Heusler Ni2MnGe / PET-OMat-S (machine-learned potential) / formation energy: -0.2 eV/atom
tetragonal ordered Sn0.5Ge0.5 (space group #119) / PET-MAD-S 1.6 (machine-learned potential) / formation energy: 0.3 eV/atom
Bi2RuFeO6 (space group R3) / r2SCAN (remark: doubtful: it includes the strain energy of another functional's geometry) / formation energy: -1.3 eV/atom
tetragonal MgLaYO4 (space group #107) / LDA (remark: doubtful: it includes the strain energy of another functional's geometry) / formation energy: -3.4 eV/atom